Calculated properties

BSF (P21/m) by rVV10 (remark: without LO-TO splitting) -> top optical phonon 1190 cm-1
LiAlS2 (P3m1, #156) by DFT-r2SCAN (remark: without LO-TO splitting) -> top optical phonon 472 cm-1
ordered NaMg0.5Cd0.5As (P-4m2, #115) by BEEF-vdW (remark: without LO-TO splitting) -> top optical phonon 268 cm-1
MoSiGe (P3212) by DFT-HSE06 (remark: without LO-TO splitting) -> top optical phonon 369 cm-1
NiAgIn4 (P4/mmm, #123) by PET-OMat-S (machine-learned potential) (remark: without LO-TO splitting) -> top optical phonon 172 cm-1
antiperovskite Sr3SnO (Pm-3m, #221), biaxially strained by +2.4% in the (001) plane, cell otherwise fixed by N12 (remark: without LO-TO splitting) -> top optical phonon 254 cm-1
vacancy-ordered double perovskite Cs2PbCl6 (Fm-3m) by DFT-r2SCAN (remark: without LO-TO splitting) -> top optical phonon 268 cm-1
Ag2CdGeS3Se (Cm, #8) by PET-OMat-S+D3(BJ) (machine-learned potential) (remark: without LO-TO splitting) -> top optical phonon 362 cm-1